Compound  Case  Theory  Remark  Result
amorphous MoO3 with 4.1 OH per nm² (a model of molybdenum's native oxide)  tricarbonyl(trimethylenemethane)ruthenium adsorbed on a full inhibitor layer of ethanol (bound by EtOH + OH* → C2H5O* + H2O; 3.4 per nm²), less one molecule per cell,, 1.46 nm² cell, gas at 10 Pa  transition-state theory on HSE06-D3(BJ)//r2SCAN+rVV10  not checked against measurements; one patch of a glass that a learned potential made; with estimated vibrations  log10 of the fractional coverage of physisorbed or chemisorbed intact molecules in equilibrium with the gas at 250 °C, not counting reactions -6.9
methylated amorphous SiO2 (a model of SiOCH), with 2.8 Si-CH3 and 1.4 OH per nm²  hydridodimethylaluminium adsorbed on a full inhibitor layer of (dimethylamino)trimethylsilane (bound by SiMe3(NMe2) + H* → SiC3H9* + C2H7N; 0.7 per nm²), 1.45 nm² cell, gas at 10 Pa  transition-state theory on r2SCAN+rVV10  not checked against measurements; one patch of a glass that a learned potential made; the slab may have a lower form; with estimated vibrations  log10 of the fractional coverage of physisorbed or chemisorbed intact molecules in equilibrium with the gas at 250 °C, not counting reactions -6.4
bare Cu(111)  (2,4-dimethylpentadienyl)(ethylcyclopentadienyl)ruthenium adsorbed on a full inhibitor layer of aniline (bound by aniline → C6H6N* + ½ H2; 5.4 per nm²), 1.48 nm² cell, gas at 10 Pa  transition-state theory on rev-vdW-DF2//r2SCAN+rVV10  not checked against measurements; with estimated vibrations  log10 of the fractional coverage of physisorbed or chemisorbed intact molecules in equilibrium with the gas at 250 °C, not counting reactions -11.5
a-HfO$_2$ with an OH site density of 6.7 sites/nm²  GaCl3 adsorbed on a full inhibitor layer of (dimethylamino)trimethylsilane (bound by SiMe3(NMe2) + H* → SiC3H9* + C2H7N; 2.5 per nm²), less one molecule per cell,, 1.19 nm² periodic slab, gas held at 10 Pa  transition-state theory on r2SCAN+rVV10  not checked against measurements; one patch of a glass that a learned potential made; with estimated vibrations  log10 of the fractional coverage of physisorbed or chemisorbed intact molecules in equilibrium with the gas at 250 °C, not counting reactions 0.0
Ge(100)-(2×1) with two H per dimer, one on each dimer atom  HfCl4 adsorbed, 1.28 nm² periodic slab, gas held at 10 Pa  transition-state theory on rev-vdW-DF2//r2SCAN+rVV10  not checked against measurements  log10 of the fractional coverage of physisorbed or chemisorbed intact molecules in equilibrium with the gas at 250 °C, not counting reactions -8.7
clean TiN(100)  hydridodimethylaluminium adsorbed on a full inhibitor layer of aniline (bound by aniline → C6H6N* + ½ H2; 4.5 per nm²), less one molecule per cell,, 1.78 nm² periodic slab, gas held at 10 Pa  transition-state theory on rev-vdW-DF2//r2SCAN+rVV10  not checked against measurements; with estimated vibrations  log10 of the fractional coverage of physisorbed or chemisorbed intact molecules in equilibrium with the gas at 250 °C, not counting reactions 0.0
bare Mo(110)  MoO2Cl2 adsorbed on a full inhibitor layer of butanethiol (bound by BuSH → C4H9S* + ½ H2; 5.9 per nm²), less one molecule per cell,, 1.54 nm² cell, gas at 10 Pa  transition-state theory on optB88-vdW//r2SCAN+rVV10  not checked against measurements; it binds more strongly between the inhibitors; the adsorbed precursor is ionized, so this holds only at about one per cell; with estimated vibrations  log10 of the fractional coverage of physisorbed or chemisorbed intact molecules in equilibrium with the gas at 400 °C, not counting reactions -6.4
Si(110), with one H on each top Si atom  Mo(CO)6 adsorbed, 1.25 nm² cell, gas at 10 Pa  transition-state theory on optB88-vdW//r2SCAN+rVV10  not checked against measurements  log10 of the fractional coverage of physisorbed or chemisorbed intact molecules in equilibrium with the gas at 250 °C, not counting reactions -9.0
clean W(110)  tetrakis(dimethylamido)hafnium adsorbed on a full inhibitor layer of (dimethylamino)dimethyl(octyl)silane (bound by SiMe2(nOct)(NMe2) → SiC11H26N* + CH3*; 1.3 per nm²), 1.48 nm² periodic slab, gas held at 10 Pa  transition-state theory on rev-vdW-DF2//r2SCAN+rVV10  not checked against measurements; its electronic state is in doubt; with estimated vibrations  log10 of the fractional coverage of physisorbed or chemisorbed intact molecules in equilibrium with the gas at 250 °C, not counting reactions -9.4
clean Ru(0001)  bis(cyclopentadienyl)cobalt adsorbed on a full inhibitor layer of aniline (bound by aniline → C6H6N* + ½ H2; 1.9 per nm²), less one molecule per cell,, 1.57 nm² periodic slab, gas held at 10 Pa  transition-state theory on optB88-vdW//r2SCAN+rVV10  not checked against measurements; with estimated vibrations  log10 of the fractional coverage of physisorbed or chemisorbed intact molecules in equilibrium with the gas at 250 °C, not counting reactions -1.2
a-WO$_3$ with 4.1 OH/nm² (W native oxide model)  H2O adsorbed on a full inhibitor layer of ethanol (bound by EtOH + OH* → C2H5O* + H2O; 3.4 per nm²), 1.46 nm² periodic slab, gas held at 10 Pa  transition-state theory on optB88-vdW//r2SCAN+rVV10  r2SCAN+rVV10 missed its lab check on layers' densities and losses; one patch of a glass that a learned potential made  log10 of the fractional coverage of physisorbed or chemisorbed intact molecules in equilibrium with the gas at 250 °C, not counting reactions -7.4
bare Pnma-NiSi(010) (b < a, c)  tetrakis(ethylmethylamido)hafnium adsorbed, 2.26 nm² periodic slab, gas held at 10 Pa  transition-state theory on r2SCAN+rVV10  not checked against measurements; the slab has a lower form  log10 of the fractional coverage of physisorbed or chemisorbed intact molecules in equilibrium with the gas at 250 °C, not counting reactions 0.0
a-Ta$_2$O$_5$ with an OH site density of 4.7 sites/nm²  MoCl5 adsorbed on a full inhibitor layer of acetic acid (bound by AcOH + OH* → C2H3O2* + H2O; 3.9 per nm²), 1.27 nm² periodic slab, gas held at 10 Pa  transition-state theory on optB88-vdW//r2SCAN+rVV10  not checked against measurements; one patch of a glass that a learned potential made; the slab has a lower form; with estimated vibrations  log10 of the fractional coverage of physisorbed or chemisorbed intact molecules in equilibrium with the gas at 400 °C, not counting reactions -2.9
amorphous Si3N4 with 4.3 NH2 and 4.3 NH per nm², carrying the product of N-H* + Ru(dmpd)2 → N-Ru(dmpd)* + Hdmpd  H2 adsorbed, 1.16 nm² periodic slab, gas held at 10 Pa  transition-state theory on rev-vdW-DF2//r2SCAN+rVV10  not checked against measurements; one patch of a glass that a learned potential made; the precursor's own reaction is doubtful; the slab has a lower form  log10 of the fractional coverage of physisorbed or chemisorbed intact molecules in equilibrium with the gas at 250 °C, not counting reactions -10.5
clean NiAl(110)  HfCl4 adsorbed on a full inhibitor layer of butanethiol (bound by BuSH → C4H9S* + ½ H2; 6.5 per nm²), less one molecule per cell,, 0.92 nm² periodic slab, gas held at 10 Pa  transition-state theory on optB88-vdW//r2SCAN+rVV10  not checked against measurements; the reference layer relaxed to a lower form; with estimated vibrations  log10 of the fractional coverage of physisorbed or chemisorbed intact molecules in equilibrium with the gas at 250 °C, not counting reactions -8.2
CoSi$_2$(111) (bare, Si-Co-Si termination)  MoO2Cl2 adsorbed on a full inhibitor layer of butanethiol (bound by BuSH → C4H9S* + H*; 3.6 per nm²), less one molecule per cell,, 1.10 nm² periodic slab, gas held at 10 Pa  transition-state theory on r2SCAN+rVV10  not checked against measurements; with estimated vibrations  log10 of the fractional coverage of physisorbed or chemisorbed intact molecules in equilibrium with the gas at 400 °C, not counting reactions 0.0
a-InGaZnO$_4$ with an OH site density of 6.9 sites/nm²  bis(cyclopentadienyl)ruthenium adsorbed, 1.16 nm² periodic slab, gas held at 10 Pa  transition-state theory on r2SCAN+rVV10  not checked against measurements; one patch of a glass that a learned potential made; the slab has a lower form  log10 of the fractional coverage of physisorbed or chemisorbed intact molecules in equilibrium with the gas at 250 °C, not counting reactions -3.7
bare Pt(111)  (cyclopentadienyl)tris(dimethylamido)hafnium adsorbed, 1.07 nm² cell, gas at 10 Pa  transition-state theory on optB88-vdW//r2SCAN+rVV10  not checked against measurements; its electronic state is in doubt  log10 of the fractional coverage of physisorbed or chemisorbed intact molecules in equilibrium with the gas at 250 °C, not counting reactions 0.0
a-Al$_2$O$_3$ with an OH site density of 7.2 sites/nm²  bis(acetylacetonato)dioxomolybdenum adsorbed on a full inhibitor layer of acetic acid (bound by AcOH + OH* → C2H3O2* + H2O; 5.4 per nm²), less one molecule per cell,, 1.11 nm² periodic slab, gas held at 10 Pa  transition-state theory on optB88-vdW//r2SCAN+rVV10  not checked against measurements; one patch of a glass that a learned potential made; the reference layer relaxed to a lower form; the slab has a lower form; with estimated vibrations  log10 of the fractional coverage of physisorbed or chemisorbed intact molecules in equilibrium with the gas at 250 °C, not counting reactions -1.6
hydroxylated rutile SnO$_2$(110), with 4.7 terminal OH and 4.7 bridging OH per nm²  MoO2Cl2 adsorbed on a full inhibitor layer of (dimethylamino)trimethylsilane (bound by SiMe3(NMe2) + H* → SiC3H9* + C2H7N; 2.3 per nm²), 1.29 nm² periodic slab, gas held at 10 Pa  transition-state theory on optB88-vdW//r2SCAN+rVV10  not checked against measurements; sensitive to the slab's thickness; with estimated vibrations  log10 of the fractional coverage of physisorbed or chemisorbed intact molecules in equilibrium with the gas at 400 °C, not counting reactions -10.3
H/4H-SiC(0001) (one H on every first-layer Si)  tetrakis(tert-butoxo)hafnium adsorbed, 1.56 nm² periodic slab, gas held at 10 Pa  transition-state theory on HSE06-D3(BJ)//r2SCAN+rVV10  not checked against measurements; on the hexagonally stacked one of this polytype's two terraces  log10 of the fractional coverage of physisorbed or chemisorbed intact molecules in equilibrium with the gas at 250 °C, not counting reactions -7.0